DFT results

crystal	space group	system	method	remark	result
diffusion of the Co self-interstitial along the Σ5 (310)[001] symmetric tilt grain boundary in fluorite CoSi2	-	-	r²SCAN	not checked against measurements	energy change on moving the defect from bulk CoSi<sub>2</sub> to the boundary (negative if energetically favourable) -0.19 eV
amorphous Al<sub>2</sub>O<sub>3</sub> with 7.2×10¹⁴ OH/cm²	-	MoOF4 adsorbed on a full inhibitor layer of acetic acid (bound by AcOH + OH* → C2H3O2* + H2O; 5.4 per nm²), less one molecule per cell,, in-plane cell area 1.11 nm²	optB88-vdW//r2SCAN+rVV10	not checked against measurements; a better pose may have been missed; includes a rearrangement of the surface; one patch of a glass that a learned potential made; the reference layer relaxed to a lower form; the slab has a lower form	molecular adsorption energy (negative if bound) -1.03 eV
gas-phase reaction Ru(C2H5)Cp(CO)2 + SiF(OSiH3)3 → RuCpF(CO)2 + Si(OSiH3)3(CH2CH3)	-	second reactant: a molecular model of a fluoride; surface modeled: silica	transition-state theory with Eckart tunneling on r2SCAN-D4//ωB97X-D3(BJ)	not checked against measurements; part of the path wasn't followed, so the barrier may be higher	log₁₀ of the rate coefficient in cm³ molecule⁻¹ s⁻¹ at 100 °C in the high-pressure limit -45.3; log₁₀ of the rate coefficient in cm³ molecule⁻¹ s⁻¹ at 200 °C in the high-pressure limit -39.3; log₁₀ of the rate coefficient in cm³ molecule⁻¹ s⁻¹ at 300 °C in the high-pressure limit -35.4; log₁₀ of the rate coefficient in cm³ molecule⁻¹ s⁻¹ at 400 °C in the high-pressure limit -32.6
p(2×2)-reconstructed Si(100) slab (initially adsorbate-free, tilted dimers) with F added at a surface density of 1.7 nm⁻²	-	recoil ejection of F from the surface, 1.18 nm² slab at 0 K, outermost F launched along the outward normal, 1 bond to substrate Si	RPBE on r2SCAN geometries	the same calculation in r2SCAN missed its lab check on differences between elements' cohesive energies	ΔE for removal of neutral F to infinity (all atoms frozen) 5.51 eV
reaction iPr-amd* + HI* → HiPr-amd* + I* on Cu(111)	-	HiPr-amd: N,N'-diisopropylacetamidine, iPr-amd: N,N'-diisopropylacetamidinate	r2SCAN+rVV10//rev-vdW-DF2	the same calculation in rev-vdW-DF2 missed its lab check; probably too high; no saddle, as the path falls straight to the products	ΔE<sub>max</sub> of the proposed path vs. separately adsorbed reactants 0.00 eV
amorphous Si<sub>3</sub>N<sub>4</sub> with 4.3 NH<sub>2</sub> and 4.3 NH per 100 Å² of surface	-	reaction C2F3O2* + H2O → CF3COOH + OH* at a full inhibitor layer of CF3COOH (bound by CF3COOH + NH2* → C2O2F3* + NH3; 3.4 per nm²), 1.16 nm² surface unit cell, gas-phase pressure of 10 Pa	transition-state theory on r2SCAN+rVV10	this method missed its lab check on layers' densities and losses; its edge-sharing tetrahedra may be unusually reactive; one patch of a glass that a learned potential made; the slab has a lower form	k<sub>B</sub> T² d ln k<sub>des</sub>/dT for the gaseous product at 250 °C 0.72 eV; log10 of the frequency factor for desorption of the gaseous product in s⁻¹ at 250 °C 16.9; log10 k<sub>des</sub> (k<sub>des</sub> in s⁻¹) for the gaseous product at 250 °C 9.9
gas-phase ion-pair formation e⁻ + MoCp2Br2 → MoCpBr2⁺ + Cp⁻ + e⁻	-	-	B2GP-PLYP-D3(BJ)//ωB97X-D3(BJ)	not checked against measurements	thermochemical threshold E<sub>th</sub>(0 K) 8.44 eV
ion-pair process e⁻ + Rh(CO)<sub>4</sub> → [Rh(CO)<sub>3</sub>]⁻ + [CO]⁺ + e⁻ (gas phase)	-	-	r2SCAN-D4//ωB97X-D3(BJ)	not checked against measurements	thermochemical threshold E<sub>th</sub>(0 K) 12.50 eV
dissociation of isolated RuI⁻ to the Ru⁻ + I limit	-	-	ωB97M-V//ωB97X-D3(BJ)	not checked against measurements; includes a large, rough spin-orbit shift; an atom's spin-orbit lowering may be too small	D(0 K) 3.23 eV
wurtzite ZnO doped with 66.7% Mg on the cation sites	-	(0001) thin film under -2% biaxial strain, one quasirandom Mg<sub>32</sub>Zn<sub>16</sub>O<sub>48</sub> supercell	r2SCAN+rVV10	-	unit-cell volume per cation site 23.02 Å^3; axial ratio c/a 1.634; mean u parameter 0.3772; half the trace of the in-plane stress tensor (tensile positive) -4.3 GPa
loss of H⁻ from gaseous SiH<sub>2</sub>(CO)⁻ to give SiH(CO)	-	-	ωB97M-V//ωB97X-D3(BJ)	not checked against measurements	D(0 K) 2.71 eV
hydroxylated (101) face of α-cristobalite (SiO<sub>2</sub>) bearing 4.9 Q³ silanols per nm²	-	etch step (*O)3Hf(OH) + HF(g) + H2O(g) → (*O)3HfF + H2O(g) + H2O(g) (HF replacing OH, with H2O as the proton's relay; Hf in place of the reacting Si atom), A<sub>cell</sub> = 1.63 nm²	HSE06-D3(BJ)//r2SCAN+rVV10	not checked against measurements; a lower adsorbed state, with the proton already passed, may exist	simultaneous adsorption energy of both reactant molecules (below zero when bound) -1.59 eV
antipolar o-Hf<sub>0.5</sub>Zr<sub>0.5</sub>O<sub>2</sub> (Pbca)	-	film constrained in plane to the (001) net of the polar phase, biaxially strained by 0%, own lowest-energy orientation, alloy modeled by one Hf<sub>16</sub>Zr<sub>16</sub>O<sub>64</sub> SQS	LDA	not checked against measurements	computed band gap 4.0 eV
the aqueous cleavage of the Si-O bond of Si(OH)3-OSi(OH)3 (a cluster model of SiO2) by H3PO4	-	3 further explicit waters, etchant at 1 mol/L, an alternative to the lowest path found, associative path	ωB97M-V/C-PCM//B3LYP-D4	this method missed its lab check	ΔG‡(25 °C, largest rise from reactants or any earlier minimum) 73.4 kJ mol⁻¹
ordered Hf<sub>0.5</sub>Zr<sub>0.5</sub>O<sub>2</sub>	Pc, monoclinic	C on the O site, ferroelectric orthorhombic phase with alternating (001) planes of Hf and Zr, q = +1, S = 1/2, at the O site neighboring 2 Hf and 2 Zr at 2.19 Å on average, near-C1 symmetry	DD-PBE0 on HSE06 geometries	this charge is never the stable one	net unpaired spin on all carbon atoms combined 0.64 electrons; net unpaired spin on all hafnium atoms combined 0.10 electrons; net unpaired spin on all oxygen atoms combined 0.26 electrons; net unpaired spin on all zirconium atoms combined 0.00 electrons
zinc-blende Ge<sub>0.5</sub>Si<sub>0.5</sub>	-	Ca on the Ge site, chemically ordered cell, net defect charge -2, Ca relaxes away from the substitutional site, carrier scattering of phonons omitted	r2SCAN + T-matrix and Boltzmann transport	this method missed its lab check on dopants that give free carriers; the real, disordered material conducts heat much less well; rough, as an atom is too loosely held to be harmonic	defect concentration at which κ<sub>latt</sub>(300 K) is 10% below its defect-free value 8.3e+17 per cm³; defect concentration at which κ<sub>latt</sub>(300 K) is 50% below its defect-free value 1.5e+19 per cm³
MoSi2	-	step along [3-31] on the (110) surface, C11b structure, unreconstructed, one layer high, from the vicinal (5 4 -3) surface with terraces 10.2 Å wide	GGA-PBEsol	such dipoles came out smaller than the few measured ones	step dipole moment per repeat unit (positive when it reduces the work function) 0.082 D
bare (111) surface of Cu<sub>2</sub>O	-	ordered monolayer of the thiol C6H5F9S (R-SH → RS* + H*, R = 1H,1H,2H,2H-perfluorohexyl, H* on a surface anion), packing density 2.15 molecules/nm², 2 per supercell	BEEF-vdW on rev-vdW-DF2 geometries	this kind of calculation missed its lab check; such changes were mostly too negative; a non-stoichiometric surface may be more stable; includes a rearrangement of the surface	coating-induced vacuum level shift without band bending -0.16 eV
the reaction Ru(cod)(CO)3(g) + 1/9 (CH3)3CNH2(g) → Ru(s) + 59/18 CH3CCH(g) + 3/2 CO2(g) + 1/9 HCN(g)	-	cod: 1,5-cyclooctadiene	RPBE//rev-vdW-DF2	this method missed its lab check, putting depositions too far uphill	ΔE<sub>elec</sub> of reaction 3.85 eV; Δ<sub>r</sub>G at 200 °C, p<sub>i</sub> = 1 bar for every gas 0.39 eV; Δ<sub>r</sub>G at 300 °C, p<sub>i</sub> = 1 bar for every gas -0.26 eV; Δ<sub>r</sub>G at 400 °C, p<sub>i</sub> = 1 bar for every gas -0.91 eV
normal Si-O bond near the amorphous SiO<sub>2</sub>/amorphous InGaZnO<sub>4</sub> interface (model 2)	-	2.1 Å into the amorphous SiO2 from interface 1, total charge 0, reaction: Si-O + a free H atom → Si• + H-O	LC-ωPBE	one path at one site in one model; an end point may not be fully relaxed; the path dips below its end; not checked against measurements	energy of the final state relative to the neutral site alone and a free H atom 0.55 eV
cubic diamond (carbon)	-	substitutional Hf atom, zero net charge	GGA-PBEsol	from a small supercell, whose images affect the defect strongly	on-site force constant of Hf along the softest direction 24.1 eV/Å²; middle eigenvalue of the on-site force-constant matrix of Hf 68.3 eV/Å²; largest eigenvalue of the on-site force-constant matrix of Hf 68.3 eV/Å²
interstitial H in amorphous InGaZnO4 (cooled at 3 K/ps)	-	mean over sites	HSE06 + transition-state theory with r2SCAN prefactors	a learned potential made the glass; not checked against measurements; only 11 of 32 sites gave a value; in r2SCAN it would probably ionise first at some sites; a larger cell would probably lower r2SCAN's barrier at most sites	log10 of the hop rate (s⁻¹) for the lowest-barrier jump of metal-bound H to form a hydroxyl, charge state -1, 100 °C -1.3; log10 of the hop rate (s⁻¹) for the lowest-barrier jump of metal-bound H to form a hydroxyl, charge state -1, 250 °C 2.8; log10 of the hop rate (s⁻¹) for the lowest-barrier jump of metal-bound H to form a hydroxyl, charge state -1, 400 °C 5.2
GaAs (gallium arsenide)	F-43m, cubic	As_Ga at the As core of the 30° Shockley partial dislocation, Burgers vector 1/6⟨112⟩, line along ⟨110⟩, glide plane (111), core structure: glide set, with its core atoms paired along the line, one defect per 16.0 Å of line	HSE06 on r2SCAN geometries	the same calculation in r2SCAN missed its lab check in Si	defect–dislocation interaction energy, attraction counted as positive, Fermi energy 0.12 eV above the valence band edge 0.02 eV; defect–dislocation interaction energy, attraction counted as positive, Fermi energy 0.93 eV above the valence band edge 1.23 eV
5-layer stack of MoS2 in AbA BcB CaC AbA CaC stacking	-	sites labeled bottom to top, uppercase for anions and lowercase for cations	HSE06-D3(BJ) on r2SCAN+rVV10 geometries	not checked against measurements	change in electrostatic potential from the bottom vacuum to the top vacuum -103.3 mV; P_2D (out of plane, positive upward) -0.915 pC/m
silver at the Σ5 [001](210) symmetrical tilt grain boundary in fcc iridium	-	on Ir sites, solute coverage 1.21 atoms/nm²	PBEsol + Landauer transport	the same calculation in r2SCAN missed its lab check on pure metals' clean boundaries; may not be converged	solute-induced increase in specific grain boundary resistance 0.054 fΩ m²; RA product 0.502 fΩ m²; R̄ 50.9 %; Landauer conductance per unit area 1.014 ×10¹⁵ S/m²
formation of the F⁺ fragment ion from gaseous RhF(CO)<sub>3</sub>⁺ by neutral loss of Rh(CO)<sub>3</sub>	-	-	ωB97M-V//ωB97X-D3(BJ)	not checked against measurements	D(0 K) 12.84 eV
Si(CH<sub>3</sub>)<sub>3</sub>(OC(CH<sub>3</sub>)(CHC(CH<sub>3</sub>)(O)))/Ni(111) adsorption system	-	-	optB88-vdW//rev-vdW-DF2	the same calculation in rev-vdW-DF2 missed its lab check	adsorption energy, with more negative values meaning stronger binding -2.00 eV; E<sub>f</sub> (vs. CH<sub>4</sub>(g), H<sub>2</sub>O(g), SiH<sub>4</sub>(g), H<sub>2</sub>(g)) 3.53 eV
a free-standing (100) film of 4 cation layers cut from polar orthorhombic (Pca21) ZrO2	-	polar axis c, in-plane lattice relaxed, with areas as cut, bare	one-shot HSE06 on r2SCAN+rVV10 orbitals and geometries	this method missed its lab check; the k-mesh can miss a band edge	bulk-referenced ionization potential on the side with the higher vacuum level 9.02 eV; bulk-referenced ionization potential on the side with the lower vacuum level 8.63 eV
CH3CHCH adsorbed on Sc/Si-terminated ScSi(010) (axes c < a < b)	-	-	r2SCAN+rVV10//rev-vdW-DF2	the same calculation in rev-vdW-DF2 missed its lab check; the program warned about an electronic state	formation energy with CH<sub>4</sub>(g) and H<sub>2</sub>(g) as reference states 2.69 eV
TS1 for Si–N bond cleavage in Si(OH)<sub>3</sub>-NHBH<sub>2</sub> (SiBN cluster model) by aqueous HF<sub>2</sub>⁻	-	3 further explicit waters, etchant at 1 mol/L, associative path; at this point: Si-F forms	ωB97M-V/SMD//B3LYP-D4	-	WBI(Si–N_leaving) 0.68; IAO partial charge of the central Si 1.89 e; IAO charge on the leaving N -0.96 e; Si-F Wiberg bond order (forming bond) 0.19
the gas-phase abstraction SiH(CH3)3 + O → SiH(CH2)(CH3)2 + OH	-	-	r2SCAN-D4//ωB97X-D3(BJ)	the same calculation in ωB97M-V missed its lab check on activation energies	TS enthalpy relative to isolated reactants (triplet surface, T = 298 K) -22.6 kJ mol⁻¹
F⁻-induced Si–O bond scission in the SiO<sub>2</sub> model cluster Si(OH)F<sub>2</sub>-OSiH<sub>3</sub> in water	-	2 additional explicit H₂O, etchant at 1 mol L⁻¹, associative reaction path	ωB97M-V/SMD//B3LYP-D4	this method missed its lab check	ΔG‡(25 °C, largest rise from reactants or any earlier minimum) 74.1 kJ mol⁻¹; log10 of the Eyring rate constant per bond (s⁻¹) at 25 °C and 1 M etchant -0.2; common logarithm of the per-bond second-order rate constant k<sub>2</sub> in L mol⁻¹ s⁻¹ (Eyring theory, 25 °C, infinite dilution) 5.1